Calculated properties

Task: estimate the r2SCAN meta-GGA result for F at the (11-23)[1-100] symmetric tilt grain boundary in hcp Ru (most stable interstitial site, one solute atom per 0.83 nm²) (remark: this method missed its lab check).
Answer: segregation energy relative to a substitutional site in bulk Ru (negative = favorable segregation) -1.74 eV